Simulation summary

At the PBEsol level, Mo4Cu3O12 (molybdenum copper oxide) (Im-3) shows a heat of formation of -1.7 eV atom⁻¹.

At the HSE06+D3 level, C10H4F2O2S (Pnma) (under 6 GPa) shows a theoretical energy gap of 3.7 eV.